First-principles data

formula; symmetry; system; method; remark; result
triclinic HfZr3V2N6; #2; neutral interstitial nitrogen, 24-atom host supercell, chemical potentials taken from the elemental phases; PBEsol; doubtful: it relaxed to a cell whose proportions differ from the given one's by over 8%; formation energy 3.84 eV
tetragonal La2Ni2GeSi; #99; -; r2SCAN-L; -; electronic density of states near the Fermi level (within about 0.4 eV) 0.819 states/eV per atom
tetragonal Ta2WSi2; #127; neutral tantalum vacancy, 30-atom host supercell, chemical potentials taken from the elemental phases; PET-OMAD-S (machine-learned potential); -; formation energy 2.02 eV
TiMn2Sb; Fm-3m; (110) surface, 8.5 Å film; vdW-DF2; doubtful; work function 3.97 eV
tetragonal Mg2CdZn2Se5; #119; (100) surface, film 6.2 angstroms in thickness; HISS; -; CBM depth below vacuum 3.37 eV
rhombohedral Sc2Ge3S3Te3; #160; -; r2SCAN+rVV10; -; electronic density of states near the Fermi level (within about 0.4 eV) 0.221 states/eV per atom
tetragonal Tl2CdGeS4; #121; (001) surface, film 6.5 angstroms in thickness; r2SCAN; -; valence band maximum below the vacuum level 5.79 eV
trigonal TiPt3Se8; #164; neutral fluorine in an interstitial position, 36-atom simulation cell; r2SCAN+D3(BJ); -; electronic density of states near the Fermi level (within about 0.4 eV) 0.161 states/eV per atom
InAlTe3; P21/c; (001) surface, 11.1 Å film; LDA; -; CBM depth below vacuum 4.53 eV
orthorhombic Ba2HgSbBi; #36; -; r2SCAN; -; volume 39.2 Å³ per atom
tetragonal Mg2CuInS4; #121; (100) surface, film 8.4 angstroms in thickness; r2SCAN+D4; doubtful: it includes the strain energy of another functional's geometry; E_surf 1.34 J/m²
monoclinic PoSbI; #12; -; r2SCAN+D3(BJ); -; "lattice parameter along the a axis 13.97 Å; lattice constant b 4.330 Å; c 9.337 Å"